* 0.12% Zr-doped Cu with 130 nm grains and Σ5(310) GBs: PBE E_a of the host metal in the covered GB 1.36 eV, energy of segregation -1.80 eV
* 0.15% Y-doped Cu with 100 nm grains and Σ5(310) GBs: PBE with saddles E_a of the host metal in the covered GB 1.07 eV, residual solute content in the grains 0.035 at%, energy of segregation -2.04 eV, log₁₀ of the time to failure in hours 4.27